At the r2SCAN level, LiGe (space group I41/amd) shows a width of the hyperbolic range of photon energy of 0.00 eV, a chroma C* of 1, a lightness L* of 85, a redness a* of 1, a yellowness b* of 0.0 and a least plasma energy over polarisations of 4.01 eV.
At the Meep, on r²SCAN+rVV10 level, IrTe3 (space group P21/c) (gap: HSE06, wavelength: 365, period: 100, width: 30, height: 150) shows a wire-grid extinction ratio at 365 nm of 43.8 dB and a wire-grid transmittance at 365 nm of 62 %.
According to r2SCAN, Na₂Pt₂Ge (space group Immm) has a density of 8.36 g/cm³, an energy above competing phases of 50 meV/atom, a cohesive energy of 3.93 eV/atom and a states at Fermi level of 0.38 per eV per atom.
At the r2SCAN level, La₂BiO₂ (space group I4/mmm) shows a least plasma energy over polarisations of 0.16 eV, a ratio of the second-greatest to the greatest of the three principal plasma energies of 1, a share of sunlight that a flat surface absorbs of 52 %, a transmittance of daylight through a film 10 nm thick of 92 %, a plasmonic quality −ε1/ε2 at 633 nm of 0.00 and a reflectance at 633 nm of 41 %.
According to r2SCAN, CuSbTe2 (space group Pnma) has a density of 6.23 g/cm³, an energy above competing phases of 11 meV/atom and a cohesive energy of 2.84 eV/atom.
At the r2SCAN level, PrB₂C₂ (space group P4/mbm) (remark: 4f moments left out) shows a magnetic moment of 0.0 μB per atom.
At the r2SCAN level, the (100) surface of Mg3Ga2SiO8 (space group P4332) shows a surface energy of 1.3 J/m².
According to HSE06 with spin-orbit coupling, Cd₃ZnGe₂Si₂As₈ (space group P4̄) (donors: 10, acceptors: 10, bias: 0.3) has a calculated excess of its least direct gap over that gap of 0.00 eV and a density-of-states mass of the n side's electrons of 0.22 mₑ.